Relaxed structures from a DFT study of these cases:
- MoF6 adsorbed on a full inhibitor layer of butanethiol (bound by BuSH → C4H9S* + ½ H2; 5.9 per nm²) on bare Mo(110)
- the reaction MoF6 → MoF4* + F* + F* at a full inhibitor layer of butanethiol (bound by BuSH → C4H9S* + ½ H2; 5.9 per nm²) on bare Mo(110)
- the reaction MoF6 → MoF5* + F* at a full inhibitor layer of butanethiol (bound by BuSH → C4H9S* + ½ H2; 5.9 per nm²) on bare Mo(110)
- the reaction [C4H9S]* + MoF6 → F* + [C4H9S]MoF5* at a full inhibitor layer of butanethiol (bound by BuSH → C4H9S* + ½ H2; 5.9 per nm²) on bare Mo(110)
- MoF6 adsorbed on a full inhibitor layer of butanethiol (bound by BuSH → C4H9S* + ½ H2; 5.9 per nm²), less one molecule per cell, on bare Mo(110)
- the reaction MoF6 → MoF4* + F* + F* at a full inhibitor layer of butanethiol (bound by BuSH → C4H9S* + ½ H2; 5.9 per nm²), less one molecule per cell, on bare Mo(110)

They can include metastable forms and reference structures, such as a clean host or a free molecule. Learned potentials proposed many of the starting structures, and made any amorphous part.

A slab (C36F6H81Mo89S9), relaxed in r2SCAN+rVV10 with the first 44 atoms held:
221
Lattice="12.9631 0 0 -6.1003 11.8623 0 0 0 32.5" pbc="T T F"
Mo 6.482 0 6
Mo 9.15 0.539 6
Mo 11.819 1.078 6
Mo 1.525 1.618 6
Mo 4.194 2.157 6
Mo 6.863 2.696 6
Mo 9.532 3.235 6
Mo -0.762 3.774 6
Mo 1.906 4.314 6
Mo 4.575 4.853 6
Mo 7.244 5.392 6
Mo -3.05 5.931 6
Mo -0.381 6.47 6
Mo 2.288 7.01 6
Mo 4.957 7.549 6
Mo 7.625 8.088 6
Mo -2.669 8.627 6
Mo 0 9.166 6
Mo 2.669 9.706 6
Mo 5.338 10.245 6
Mo -4.957 10.784 6
Mo -2.288 11.323 6
Mo 0 0 8.223
Mo 2.669 0.539 8.223
Mo 5.338 1.078 8.223
Mo 8.007 1.618 8.223
Mo 10.676 2.157 8.223
Mo 0.381 2.696 8.223
Mo 3.05 3.235 8.223
Mo 5.719 3.774 8.223
Mo 8.388 4.314 8.223
Mo -1.906 4.853 8.223
Mo 0.763 5.392 8.223
Mo 3.431 5.931 8.223
Mo 6.1 6.47 8.223
Mo 8.769 7.01 8.223
Mo -1.525 7.549 8.223
Mo 1.144 8.088 8.223
Mo 3.813 8.627 8.223
Mo 6.482 9.166 8.223
Mo -3.813 9.706 8.223
Mo -1.144 10.245 8.223
Mo 1.525 10.784 8.223
Mo 4.194 11.323 8.223
Mo 11.773 1.104 10.39
Mo 1.583 1.61 10.425
Mo -0.753 3.772 10.396
Mo 4.552 4.851 10.428
Mo 9.894 5.928 10.433
Mo -0.007 9.158 10.43
Mo -4.952 10.778 10.443
Mo 0.382 11.858 10.408
Mo 9.137 0.55 10.484
Mo 4.2 2.153 10.455
Mo 6.859 2.706 10.454
Mo 9.534 3.25 10.532
Mo 1.908 4.331 10.451
Mo 7.255 5.385 10.484
Mo -0.377 6.457 10.463
Mo 2.298 7.012 10.467
Mo 4.984 7.559 10.453
Mo 7.625 8.125 10.489
Mo -2.673 8.619 10.46
Mo 2.644 9.689 10.452
Mo 5.3 10.217 10.484
Mo -2.305 11.326 10.466
Mo 12.88 0.065 12.481
Mo 0.419 2.64 12.457
Mo 3.452 5.92 12.545
Mo 5.405 1.055 12.596
Mo 5.738 3.801 12.623
Mo 6.035 6.465 12.594
Mo -1.458 7.553 12.579
Mo -1.125 10.298 12.6
Mo 1.473 10.672 12.624
Mo 4.181 11.375 12.608
Mo 2.549 0.476 12.669
Mo 7.999 1.536 12.678
Mo 10.757 2.226 12.703
Mo -1.916 4.924 12.69
Mo 0.776 5.288 12.677
Mo 8.802 6.936 12.682
Mo 1.149 7.978 12.672
Mo 6.496 9.302 12.655
Mo 3.15 3.199 12.767
Mo 8.27 4.294 12.797
Mo 3.768 8.691 12.829
Mo -3.651 9.554 12.769
S -0.666 3.597 14.288
F 8.706 8.274 14.309
S -4.995 10.99 14.272
S 9.634 1.05 14.445
S 3.869 1.544 14.392
S 5.468 8.028 14.415
S 2.481 4.899 14.521
S 9.532 5.499 14.525
F -2.12 10.028 14.48
S 6.886 3.314 14.678
F -1.523 7.623 14.677
S 2.255 9.639 14.665
F 0.871 7.327 14.758
Mo -0.127 9.109 14.785
F -0.053 10.883 15.561
H 4.33 5.843 15.736
H 2.925 6.925 15.669
H 6.691 5.444 15.834
C 3.253 5.909 15.892
H -3.456 7.461 15.851
H 5.363 9.809 15.942
H 9.623 2.843 15.995
C -0.528 4.021 16.066
H -0.241 5.073 16.058
C 5.339 8.731 16.116
C -4.97 11.281 16.097
H 1.14 0.507 16.167
C 9.523 1.768 16.154
C 3.794 1.912 16.204
H 3.824 3.002 16.22
C 6.56 4.41 16.165
C 9.398 6.426 16.153
H 3.677 10.773 16.182
H 2.01 11.377 16.2
C 2.636 10.489 16.256
H 8.49 1.571 16.444
H -1.547 3.938 16.437
H 5.501 4.259 16.387
H 4.338 8.456 16.443
H -2.867 10.928 16.373
H 2.802 1.603 16.535
H 8.373 6.253 16.473
H 7.025 10.933 16.463
H 5.866 1.52 16.616
H 1.45 3.411 16.604
F -0.503 8.657 16.718
H 0.267 2.135 16.752
H -1.554 6.27 16.819
H 7.374 8.543 16.797
H -3.861 9.575 16.818
C 0.424 3.205 16.907
C -3.81 10.666 16.854
H 11.498 1.595 16.992
H 4.805 0.236 17.115
C 4.889 1.322 17.069
H 8.467 4.149 17.117
C 6.364 8.304 17.137
H 10.54 0.153 17.169
C 10.488 1.243 17.196
C -2.552 6.107 17.221
H 1.769 8.749 17.209
C 2.844 5.494 17.289
H 6.321 7.22 17.259
C 7.41 4.036 17.365
H 1.763 5.618 17.4
H 3.066 4.436 17.46
C 2.301 9.664 17.491
H 7.264 2.976 17.586
H 10.332 5.073 17.573
H -2.566 8.071 18.023
H 3.227 9.373 17.994
H 0.516 10.724 17.957
H 4.637 6.272 18.18
H 3.268 7.364 18.244
H 2.405 0.397 18.264
H 6.095 10.077 18.329
C -3.817 11.174 18.295
H 4.9 3.029 18.377
C 0.198 3.559 18.378
H 7.239 5.912 18.396
C 3.558 6.319 18.355
C -2.709 7.057 18.4
C 4.802 1.941 18.465
H 0.286 4.642 18.502
C 6.055 8.99 18.472
C 1.427 10.423 18.479
C 10.053 1.656 18.601
H -0.837 3.32 18.64
C 7.106 4.851 18.619
H -1.775 10.506 18.635
H 8.988 1.432 18.719
H 10.138 2.741 18.715
H 9.245 6.987 18.818
H 5.022 8.766 18.752
H -4.799 11.002 18.752
H 1.944 11.337 18.794
H 3.802 1.767 18.874
H 6.053 4.728 18.895
H 6.845 1.541 19.08
H 2.181 3.115 19.12
H -0.668 6.854 19.051
C -2.725 10.57 19.172
H 1.051 1.772 19.264
C 1.144 2.857 19.337
H 0.531 8.685 19.37
H 8.021 8.748 19.357
C 5.828 1.411 19.454
C -1.671 6.775 19.477
H -2.977 9.558 19.486
H 5.686 0.346 19.635
H 11.915 1.083 19.564
H 9.044 4.66 19.571
C 6.974 8.587 19.615
H 4.544 11.724 19.65
C 10.839 0.937 19.688
C 1.085 9.569 19.689
C 7.991 4.485 19.804
C 3.25 5.859 19.773
H 3.587 4.832 19.939
H -1.786 5.768 19.891
H 6.852 7.531 19.866
H 2.176 5.892 19.972
H 7.88 3.434 20.075
H -2.576 11.166 20.076
H 1.988 9.238 20.211
H -1.741 7.486 20.303
H 5.754 1.931 20.412
H 0.941 3.142 20.371
H 0.466 10.11 20.41
H 3.745 6.495 20.51
H 6.758 9.169 20.513
H 10.566 1.291 20.684
H 7.744 5.086 20.682

A slab (C36F6H81Mo89S9), relaxed in r2SCAN+rVV10 with the first 44 atoms held:
221
Lattice="12.9631 0 0 -6.1003 11.8623 0 0 0 32.5" pbc="T T F"
Mo 6.482 0 6
Mo 9.15 0.539 6
Mo 11.819 1.078 6
Mo 1.525 1.618 6
Mo 4.194 2.157 6
Mo 6.863 2.696 6
Mo 9.532 3.235 6
Mo -0.762 3.774 6
Mo 1.906 4.314 6
Mo 4.575 4.853 6
Mo 7.244 5.392 6
Mo -3.05 5.931 6
Mo -0.381 6.47 6
Mo 2.288 7.01 6
Mo 4.957 7.549 6
Mo 7.625 8.088 6
Mo -2.669 8.627 6
Mo 0 9.166 6
Mo 2.669 9.706 6
Mo 5.338 10.245 6
Mo -4.957 10.784 6
Mo -2.288 11.323 6
Mo 0 0 8.223
Mo 2.669 0.539 8.223
Mo 5.338 1.078 8.223
Mo 8.007 1.618 8.223
Mo 10.676 2.157 8.223
Mo 0.381 2.696 8.223
Mo 3.05 3.235 8.223
Mo 5.719 3.774 8.223
Mo 8.388 4.314 8.223
Mo -1.906 4.853 8.223
Mo 0.763 5.392 8.223
Mo 3.431 5.931 8.223
Mo 6.1 6.47 8.223
Mo 8.769 7.01 8.223
Mo -1.525 7.549 8.223
Mo 1.144 8.088 8.223
Mo 3.813 8.627 8.223
Mo 6.482 9.166 8.223
Mo -3.813 9.706 8.223
Mo -1.144 10.245 8.223
Mo 1.525 10.784 8.223
Mo 4.194 11.323 8.223
Mo 9.141 0.538 10.435
Mo 4.201 2.149 10.415
Mo 6.85 2.718 10.405
Mo 7.255 5.363 10.435
Mo -0.42 6.478 10.423
Mo 2.291 6.998 10.44
Mo -2.647 8.665 10.446
Mo 2.665 9.716 10.432
Mo 5.336 10.225 10.385
Mo -4.953 10.791 10.449
Mo -2.295 11.339 10.443
Mo 0.404 11.834 10.443
Mo 11.846 1.117 10.509
Mo 1.546 1.627 10.515
Mo 9.551 3.241 10.498
Mo -0.78 3.754 10.487
Mo 1.88 4.298 10.463
Mo 4.547 4.862 10.469
Mo -3.056 5.943 10.456
Mo 4.954 7.546 10.456
Mo 7.613 8.087 10.469
Mo 0.024 9.174 10.464
Mo 5.375 1.056 12.531
Mo 0.758 5.436 12.523
Mo 7.963 1.623 12.589
Mo 5.744 3.721 12.615
Mo 6.027 6.429 12.626
Mo 8.788 7.071 12.565
Mo -1.479 7.555 12.629
Mo 1.167 8.09 12.586
Mo 3.864 8.611 12.556
Mo -3.781 9.662 12.591
Mo 4.25 11.242 12.572
Mo 6.812 11.773 12.566
Mo 2.641 0.609 12.708
Mo 10.599 2.071 12.67
Mo 3.145 3.219 12.669
Mo 8.342 4.305 12.675
Mo 3.386 5.86 12.741
Mo 6.572 9.216 12.726
Mo -1.074 10.24 12.698
Mo 1.561 10.791 12.741
Mo -1.945 4.861 12.764
Mo 0.383 2.74 13.049
F 7.65 6.057 13.989
S 9.046 0.384 14.342
F -2.675 10.424 14.275
S 4.115 1.698 14.444
S 1.918 4.547 14.4
S 4.594 7.226 14.376
S 0.924 0.846 14.541
S -1.436 3.278 14.494
S 0.426 9.482 14.466
S 7.123 3.361 14.614
S -2.451 6.538 14.588
F 7.021 8.836 14.651
Mo -3.685 8.584 15.019
H 6.738 10.976 15.757
H -0.855 5.397 15.862
H 7.445 5.399 15.919
H 2.408 6.273 15.949
C 0.034 0.153 16.035
H 12.04 0.668 16.026
H -2.578 11.857 16.003
H 7.566 0.867 16.117
C 8.656 0.868 16.09
C 3.693 1.067 16.126
H 8.942 1.914 16.116
C 6.957 4.449 16.124
C 2.009 5.271 16.117
C -1.417 6.292 16.103
H -0.743 7.143 16.1
H 5.88 4.615 16.211
H 6.037 7.029 16.249
C 4.985 7.306 16.177
F 8.267 7.401 16.185
F -2.114 8.813 16.164
H 3.858 9.137 16.244
F -4.339 9.96 16.166
C 0.356 10.072 16.221
H 0.899 11.01 16.218
H 2.739 1.544 16.345
C 11.167 3.044 16.288
H 10.846 2.01 16.374
H 0.971 5.38 16.421
H 5.589 9.326 16.422
H -0.705 10.255 16.379
H 10.3 3.684 16.45
H 4.366 6.554 16.666
C 4.745 8.702 16.72
H 3.838 4.388 16.827
H 0.233 2.84 16.943
H 5.659 0.893 16.992
H 10.358 0.029 17.123
C 2.793 4.488 17.142
H 0.458 8.127 17.144
C 9.271 0.086 17.23
C 4.696 1.361 17.22
H 2.396 3.471 17.225
H 1.978 8.994 17.155
H 2.817 10.916 17.231
H -4.324 11.739 17.239
H 4.875 2.438 17.298
C -0.69 3.313 17.286
H 8.582 3.635 17.265
H -3.108 6.837 17.312
C 0.897 9.119 17.267
C 0.761 0.233 17.365
C 7.512 3.825 17.385
H -0.484 4.376 17.372
C -2.218 6.216 17.396
H 7.048 2.855 17.583
H -2.579 5.199 17.574
H 0.813 1.254 17.746
H 6.963 10.177 17.975
C 4.582 8.701 18.238
H 7.81 5.703 18.382
H 3.104 6.196 18.42
C 6.958 11.185 18.388
H -2.123 11.611 18.446
C 4.157 0.825 18.548
C 8.891 0.783 18.54
H 9.263 1.81 18.509
C 2.705 5.18 18.503
H -1.232 7.758 18.468
H 3.616 8.253 18.49
H 5.91 11.467 18.522
H 7.801 0.875 18.574
H 11.709 1.716 18.618
C 7.319 4.744 18.584
H -0.44 6.202 18.637
C -1.422 6.693 18.603
H 6.674 8.219 18.627
H 4.535 9.736 18.582
H 3.173 1.272 18.731
C -1.093 2.796 18.666
H 6.253 4.968 18.68
H -0.534 9.748 18.729
C 0.555 9.659 18.657
H 0.94 10.68 18.742
H 1.648 5.298 18.765
H 10.904 3.238 18.934
H 5.57 6.877 18.86
C 5.678 7.954 18.989
H 4.491 4.333 19.39
H 0.912 2.736 19.49
H 6.015 0.571 19.646
C 3.428 4.435 19.614
H -4.266 10.829 19.621
C 5.061 1.093 19.741
C -0.077 3.124 19.749
H 3.025 3.429 19.745
H 0.74 7.788 19.745
C -5.292 11.188 19.733
C 9.381 0.108 19.812
H 5.273 2.159 19.842
H 8.902 3.927 19.819
C 1.081 8.822 19.815
H 2.172 8.806 19.836
H 10.472 0.078 19.86
C 7.833 4.142 19.883
H 0.015 4.203 19.89
C -2.156 6.468 19.917
H -3.145 6.932 19.888
H 2.92 10.943 19.887
H 7.325 3.202 20.112
H -2.298 5.403 20.116
H 5.634 8.161 20.06
H 0.85 0.329 20.165
H 7.166 10.537 20.45
H 3.338 4.959 20.567
H 9.028 0.65 20.692
H 4.596 0.757 20.671
H -0.365 2.687 20.707
H 7.686 4.821 20.726
H -1.609 6.893 20.761
H 0.74 9.223 20.772

A slab (C36F6H81Mo89S9), relaxed in r2SCAN+rVV10 with the first 44 atoms held:
221
Lattice="12.9631 0 0 -6.1003 11.8623 0 0 0 32.5" pbc="T T F"
Mo 6.482 0 6
Mo 9.15 0.539 6
Mo 11.819 1.078 6
Mo 1.525 1.618 6
Mo 4.194 2.157 6
Mo 6.863 2.696 6
Mo 9.532 3.235 6
Mo -0.762 3.774 6
Mo 1.906 4.314 6
Mo 4.575 4.853 6
Mo 7.244 5.392 6
Mo -3.05 5.931 6
Mo -0.381 6.47 6
Mo 2.288 7.01 6
Mo 4.957 7.549 6
Mo 7.625 8.088 6
Mo -2.669 8.627 6
Mo 0 9.166 6
Mo 2.669 9.706 6
Mo 5.338 10.245 6
Mo -4.957 10.784 6
Mo -2.288 11.323 6
Mo 0 0 8.223
Mo 2.669 0.539 8.223
Mo 5.338 1.078 8.223
Mo 8.007 1.618 8.223
Mo 10.676 2.157 8.223
Mo 0.381 2.696 8.223
Mo 3.05 3.235 8.223
Mo 5.719 3.774 8.223
Mo 8.388 4.314 8.223
Mo -1.906 4.853 8.223
Mo 0.763 5.392 8.223
Mo 3.431 5.931 8.223
Mo 6.1 6.47 8.223
Mo 8.769 7.01 8.223
Mo -1.525 7.549 8.223
Mo 1.144 8.088 8.223
Mo 3.813 8.627 8.223
Mo 6.482 9.166 8.223
Mo -3.813 9.706 8.223
Mo -1.144 10.245 8.223
Mo 1.525 10.784 8.223
Mo 4.194 11.323 8.223
Mo 9.149 0.54 10.43
Mo 4.186 2.162 10.421
Mo 6.844 2.726 10.419
Mo 1.865 4.321 10.449
Mo 7.247 5.354 10.444
Mo -0.418 6.469 10.438
Mo 2.288 7 10.441
Mo -2.646 8.667 10.447
Mo 2.667 9.72 10.428
Mo 5.341 10.226 10.381
Mo -2.299 11.335 10.433
Mo 0.406 11.823 10.422
Mo 11.842 1.115 10.507
Mo 1.547 1.624 10.5
Mo 9.548 3.245 10.496
Mo -0.783 3.766 10.478
Mo 4.55 4.855 10.487
Mo -3.059 5.947 10.455
Mo 4.954 7.541 10.451
Mo 7.613 8.089 10.473
Mo 0.023 9.173 10.465
Mo -4.949 10.79 10.456
Mo 5.405 0.996 12.476
Mo 3.864 8.626 12.54
Mo 8.003 1.609 12.56
Mo 3.044 3.31 12.645
Mo 0.79 5.42 12.565
Mo 6.027 6.4 12.623
Mo 8.793 7.069 12.563
Mo -1.484 7.563 12.629
Mo 1.158 8.094 12.583
Mo -3.77 9.67 12.591
Mo 4.257 11.247 12.57
Mo 6.808 11.763 12.573
Mo 2.655 0.623 12.727
Mo 10.594 2.086 12.688
Mo 5.716 3.665 12.695
Mo 8.326 4.298 12.686
Mo 6.56 9.199 12.723
Mo -1.061 10.237 12.713
Mo 1.578 10.796 12.737
Mo -1.951 4.875 12.76
Mo 3.404 5.908 12.77
Mo 0.379 2.673 12.899
F 7.651 6.065 13.988
S 9.094 0.431 14.341
S 4.168 1.906 14.269
F -2.682 10.493 14.275
S 4.669 7.317 14.37
S 0.97 0.895 14.502
S -1.347 3.311 14.459
S 0.458 9.509 14.475
S 2.015 4.814 14.554
S -2.427 6.546 14.593
F 7.121 8.848 14.628
S 7.18 3.397 14.683
Mo -3.635 8.606 15.011
H -0.804 5.449 15.872
H 2.507 6.737 15.913
H 7.671 5.423 15.971
H 6.94 11.136 15.962
C 0.321 0.317 16.144
C 8.781 0.914 16.104
H 9.064 1.962 16.116
C 4.035 2.316 16.051
H 4.476 3.31 16.109
C -1.388 6.329 16.111
H -0.743 7.202 16.106
F -2.052 8.858 16.133
H 5.644 9.524 16.139
H 7.694 0.908 16.19
H 2.96 2.4 16.222
C 7.074 4.534 16.159
H 6.026 4.837 16.225
C 2.063 5.774 16.17
H 6.169 7.194 16.198
F 8.322 7.399 16.169
C 5.116 7.473 16.154
F -4.32 9.917 16.214
C 0.423 10.127 16.221
H 0.972 11.063 16.198
H 12.372 0.883 16.303
C 11.309 3.098 16.266
H 3.923 9.252 16.298
H 10.986 2.066 16.367
H 1.015 5.949 16.398
H -0.634 10.322 16.385
H 10.449 3.74 16.457
C 4.902 8.894 16.632
H 4.511 6.751 16.7
H 5.762 1.289 16.799
H 0.394 2.864 16.846
H 2.262 0.015 16.944
H 4.275 0.366 16.947
H 10.53 0.054 17.039
C 4.695 1.372 17.03
H 3.81 4.935 17.126
C 9.45 0.129 17.208
C -0.501 3.369 17.213
H 0.507 8.204 17.185
H 2.041 9.047 17.169
H 2.979 10.965 17.233
C 1.315 0.43 17.282
H -0.258 4.428 17.257
C 2.749 5.101 17.338
H -3.082 6.877 17.304
C 0.962 9.191 17.283
H 8.583 3.588 17.357
C 7.522 3.848 17.433
C -2.198 6.249 17.398
H 2.315 4.112 17.516
H 1.486 1.472 17.562
H 6.988 2.905 17.586
H -2.574 5.234 17.565
H 7.142 8.455 18.147
H 7.338 10.531 18.129
C 5.037 9.023 18.151
C 4.497 1.925 18.443
H 2.974 6.959 18.392
H 5.112 10.084 18.393
C 9.159 0.825 18.539
H 9.547 1.846 18.496
H 4.887 2.949 18.483
H 7.898 5.676 18.494
H -1.147 7.753 18.474
C -5.253 11.487 18.493
H 8.074 0.935 18.638
H 11.865 1.83 18.591
H 3.422 2.01 18.635
C -0.858 2.896 18.621
C 7.333 4.75 18.646
C 2.605 5.95 18.597
C -1.43 6.71 18.629
H 4.122 8.668 18.639
H 6.279 5.045 18.7
H -0.5 6.14 18.743
H 6.062 7.201 18.727
C 6.235 8.277 18.731
C 0.638 9.774 18.658
H -0.45 9.874 18.736
H 1.033 10.794 18.711
H 1.541 6.068 18.819
H 11.188 3.407 18.939
H 0.011 0.131 18.988
H -3.326 10.68 19.008
H 6.226 1.052 19.415
H 1.165 2.644 19.369
H 4.772 0.066 19.524
C 5.143 1.091 19.537
C -4.139 11.228 19.494
C 0.237 3.151 19.645
H 4.404 5.323 19.636
H 10.801 0.052 19.735
H 0.454 4.218 19.732
C 9.711 0.12 19.768
C 3.326 5.375 19.807
H -3.186 7.17 19.804
H 6.419 8.577 19.765
H 2.248 8.844 19.786
C 1.164 8.967 19.837
H 2.37 0.295 19.9
H 8.79 3.768 19.917
C -2.263 6.592 19.898
H 0.722 7.97 19.865
H 3.223 10.966 19.851
C 7.743 4.082 19.95
H 2.979 4.363 20.032
H 7.14 3.19 20.141
H -2.542 5.554 20.095
H -4.493 10.627 20.335
H 4.936 1.511 20.524
H -0.055 2.789 20.632
H 9.439 0.66 20.677
H 3.162 5.992 20.693
H 7.627 4.756 20.801
H -1.721 6.962 20.771
H 0.93 9.463 20.782

A slab (C32FH72Mo88S8), relaxed in r2SCAN+rVV10 with the first 44 atoms held:
201
Lattice="12.9631 0 0 -6.1003 11.8623 0 0 0 32.5" pbc="T T F"
Mo 6.482 0 6
Mo 9.15 0.539 6
Mo 11.819 1.078 6
Mo 1.525 1.618 6
Mo 4.194 2.157 6
Mo 6.863 2.696 6
Mo 9.532 3.235 6
Mo -0.762 3.774 6
Mo 1.906 4.314 6
Mo 4.575 4.853 6
Mo 7.244 5.392 6
Mo -3.05 5.931 6
Mo -0.381 6.47 6
Mo 2.288 7.01 6
Mo 4.957 7.549 6
Mo 7.625 8.088 6
Mo -2.669 8.627 6
Mo 0 9.166 6
Mo 2.669 9.706 6
Mo 5.338 10.245 6
Mo -4.957 10.784 6
Mo -2.288 11.323 6
Mo 0 0 8.223
Mo 2.669 0.539 8.223
Mo 5.338 1.078 8.223
Mo 8.007 1.618 8.223
Mo 10.676 2.157 8.223
Mo 0.381 2.696 8.223
Mo 3.05 3.235 8.223
Mo 5.719 3.774 8.223
Mo 8.388 4.314 8.223
Mo -1.906 4.853 8.223
Mo 0.763 5.392 8.223
Mo 3.431 5.931 8.223
Mo 6.1 6.47 8.223
Mo 8.769 7.01 8.223
Mo -1.525 7.549 8.223
Mo 1.144 8.088 8.223
Mo 3.813 8.627 8.223
Mo 6.482 9.166 8.223
Mo -3.813 9.706 8.223
Mo -1.144 10.245 8.223
Mo 1.525 10.784 8.223
Mo 4.194 11.323 8.223
Mo 9.162 0.526 10.447
Mo 4.192 2.161 10.434
Mo 1.863 4.339 10.438
Mo -3.062 5.965 10.426
Mo -0.413 6.482 10.447
Mo -2.661 8.662 10.443
Mo 2.669 9.695 10.443
Mo 5.347 10.232 10.432
Mo -2.275 11.347 10.421
Mo 0.415 11.854 10.44
Mo 11.836 1.084 10.475
Mo 1.543 1.611 10.455
Mo 6.861 2.703 10.477
Mo 9.52 3.22 10.483
Mo -0.776 3.781 10.459
Mo 4.577 4.848 10.458
Mo 7.241 5.357 10.472
Mo 2.286 6.996 10.457
Mo 4.95 7.53 10.473
Mo 7.617 8.069 10.471
Mo 0.006 9.156 10.454
Mo -4.936 10.789 10.472
Mo 5.338 0.974 12.544
Mo 3.027 3.248 12.51
Mo 10.66 2.141 12.613
Mo 8.414 4.36 12.604
Mo -1.877 4.903 12.611
Mo 0.81 5.381 12.641
Mo 8.84 7.107 12.594
Mo -1.561 7.526 12.625
Mo 1.139 8.113 12.629
Mo 3.768 8.595 12.578
Mo -3.818 9.693 12.577
Mo -1.134 10.256 12.625
Mo 1.541 10.786 12.596
Mo 4.23 11.337 12.61
Mo 6.828 11.804 12.608
Mo 2.685 0.547 12.746
Mo 3.414 5.923 12.704
Mo 6.01 6.409 12.654
Mo 6.542 9.219 12.655
Mo 8.022 1.623 12.773
Mo 0.386 2.675 12.753
Mo 5.67 3.701 12.758
F 7.84 6.117 14.115
S 4.193 2.192 14.289
S -1.271 3.425 14.412
S 5.35 7.985 14.388
S 7.362 3.271 14.485
S -0.472 8.807 14.464
S 2.729 11.849 14.47
S 1.065 0.856 14.572
S 2.138 5.225 14.709
H 7.367 10.657 15.672
H 2.507 7.408 15.751
H -2.425 8.562 15.823
H 12.207 0.011 15.897
H 8.991 4.312 15.927
H 6.965 7.229 15.926
H 1.69 10.173 15.852
H -1.347 7.164 16.007
C 5.888 7.349 16.044
C -1.389 8.258 15.996
C -5.777 11.698 15.954
C 3.98 2.509 16.091
C 7.949 4.023 16.08
H 5.426 6.362 16.135
C 1.981 6.497 16.055
H 0.918 6.728 16.145
C 2.023 11.193 16.057
H 2.927 2.785 16.197
C -1.458 2.963 16.192
H 7.357 4.933 16.184
H -0.727 2.166 16.334
H 10.501 2.545 16.306
H 4.588 3.394 16.299
H 1.144 11.814 16.252
H 3.763 0.456 16.651
H 5.402 1.056 16.781
H -0.266 4.617 16.864
C 4.354 1.328 16.952
H 5.877 9.273 16.967
H 3.859 10.562 16.959
H 8.391 2.201 17.13
C -1.196 4.111 17.147
H -1.995 4.858 17.065
H 3.604 5.727 17.244
C 5.527 8.26 17.193
H -0.807 9.957 17.181
C 3.031 11.242 17.187
C 0.898 0.2 17.316
H 9.572 0.382 17.259
H 1.143 1.269 17.339
H 6.73 2.733 17.287
C 7.764 3.091 17.258
C 2.526 5.902 17.345
H 4.438 8.316 17.284
C -0.808 8.863 17.259
H 0.24 8.561 17.357
H 2.079 4.91 17.497
H -4.256 11.532 17.469
H 8.124 7.19 17.804
H 11.99 0.486 18.324
H 7.999 8.88 18.284
C 4.127 1.643 18.427
H -1.754 7.34 18.443
H 1.861 9.914 18.411
H 6.484 10.708 18.411
H 9.095 4.223 18.517
H 2.705 7.746 18.453
C 6.144 7.785 18.511
C 7.666 7.867 18.53
C -1.592 8.423 18.495
H -2.589 8.875 18.462
C 2.389 10.867 18.519
C 6.8 11.754 18.462
H 3.08 1.929 18.576
C -1.091 3.593 18.581
C 8.098 3.775 18.581
C 2.252 6.755 18.576
H 1.173 6.926 18.647
H 4.721 2.524 18.704
H -0.201 2.956 18.655
H 7.402 4.608 18.737
H 5.823 6.755 18.708
H 11.017 2.939 18.795
H 1.62 11.61 18.761
H -2.221 11.457 19.072
H 5.528 0.195 19.211
C 4.477 0.472 19.329
H 5.739 8.389 19.331
H -0.192 5.379 19.421
H 4.147 10.01 19.45
H 8.068 7.613 19.513
H 8.752 1.997 19.632
C -1.022 4.698 19.624
H -1.94 5.292 19.63
C 3.391 10.771 19.66
C 0.545 0.173 19.828
C 8.037 2.815 19.761
H 3.838 5.965 19.826
C -0.908 8.769 19.812
H 3.917 11.718 19.808
H 0.878 1.211 19.908
H 7.043 2.368 19.851
C 2.756 6.111 19.86
H 0.047 8.248 19.91
H -0.705 9.838 19.886
H 2.297 5.13 20.01
H -4.684 11.399 20.006
H 4.305 0.699 20.383
H -0.882 4.29 20.627
H 2.903 10.508 20.601
H 6.691 11.852 20.631
H 8.267 3.315 20.703
H 2.53 6.724 20.735
H -1.528 8.486 20.665

A molecule (C4F5H9MoS), relaxed in r2SCAN+rVV10:
20
C4F5H9MoS
C 0.071 0.528 2.911
C 0.464 0.945 1.502
C -0.696 0.812 0.524
C -0.377 1.278 -0.892
S 1.006 0.375 -1.662
H -0.747 1.145 3.29
H -0.26 -0.512 2.932
H 0.908 0.626 3.603
H 1.3 0.329 1.156
H 0.823 1.98 1.502
H -1.045 -0.223 0.498
H -1.542 1.416 0.873
H -0.038 2.318 -0.89
H -1.244 1.194 -1.546
Mo 0.283 -1.771 -2.223
F 2.088 -1.758 -2.623
F 0.395 -3.564 -2.71
F -1.411 -1.192 -1.79
F 0.299 -2.438 -0.496
F -0.276 -1.486 -3.958
